Formula; Space group; Theory; Current spin polarisation (positive for majority spin) [%]; Minimum plasma frequency over all directions [eV]; Free-carrier plasma frequency along the direction where it is highest [eV]; ρλ figure of merit [10⁻¹⁶ Ω m²]; ρλ along the best axis [10⁻¹⁶ Ω m²]; ρ × λ (worst-case axis) [10⁻¹⁶ Ω m²]
Sc₃TiN₄; Cmmm, #65; r²SCAN; 0.00; 4.63; 4.77; 16.1; 15.6; 16.9